{"compound": "Ca-Si co-doped wurtzite AlN with 8.33% Ca and 8.33% Si on the cation sites", "system": "(0001) film, in-plane biaxial strain +3%, a single quasi-random Al₄₀Ca₄Si₄N₄₈ configuration", "method": "PBEsol", "remark": "not checked against measurements", "c-axis longitudinal acoustic velocity with piezoelectric stiffening [km s⁻¹]": 9.55}
{"compound": "Mg-Ti co-doped wurtzite AlN with 25% Mg and 25% Ti on the cation sites", "system": "stress-free, Al₂₄Mg₁₂Ti₁₂N₄₈ SQS supercell, one configuration", "method": "r2SCAN", "c-axis longitudinal acoustic velocity with piezoelectric stiffening [km s⁻¹]": 8.66}
{"compound": "Mg-V co-doped wurtzite AlN with 8.33% Mg and 4.17% V on the cation sites", "system": "stress-free, Al₄₂Mg₄V₂N₄₈ SQS supercell, one configuration", "method": "PBEsol", "c-axis longitudinal acoustic velocity with piezoelectric stiffening [km s⁻¹]": 10.18}
{"compound": "Na-Y co-doped wurtzite ZnO with 4.17% Na and 4.17% Y on the cation sites", "system": "stress-free, Zn₄₄Na₂Y₂O₄₈ SQS supercell, one configuration", "method": "LDA", "remark": "not checked against measurements", "c-axis longitudinal acoustic velocity with piezoelectric stiffening [km s⁻¹]": 6.24}